tetragonal rutile SnO2, Au at the Sn position, charge 0, spin 1/2, about C2h symmetry, nucleus: Sn with 6 O at 2.01 to 2.07 Å, 3.22 Å from the atom with the most spin, mean of 2 alike | r²SCAN on HSE06 geometries (remark: the isotropic part lacks core polarization) | isotropic ¹¹⁹Sn hyperfine coupling constant A_iso: 141 MHz | axial component b of the tin-119 hyperfine tensor (A∥ = A_iso + 2b): -6.72 MHz
zincblende GaAs, Sn-As pair (Sn_Ga–As_Ga), charge 0, spin 1/2, about Cs symmetry, nucleus: Sn with 4 As at 2.57 to 2.61 Å, part of the defect, 4.87 Å from the atom with the most spin | PBEsol on HSE06 geometries (remark: rough, as it's sensitive to the k-mesh; the isotropic part lacks core polarization) | isotropic ¹¹⁹Sn hyperfine coupling constant A_iso: 7.56 MHz | axial component b of the tin-119 hyperfine tensor (A∥ = A_iso + 2b): -3.27 MHz